PBEsol ΔSCF on r2SCAN+rVV10 geometries run on OH-terminated amorphous SiO2 (4.1 OH nm⁻²), C atom (in a molecule with no bond to the surface; bonded to 3 H and C; one of 2 alike) of intact adsorbed acetylacetone (enol), adsorbed at a surface density of 0.69 × 10¹⁴ per cm² (remark: not checked against measurements; one small patch, and a learned potential made the glass; the surface is metastable, as it has a lower form) finished: core-level C 1s binding-energy shift (relative to C bonded to 3 H and C in gaseous Hacac, a mean over 2 such atoms) = -0.48 eV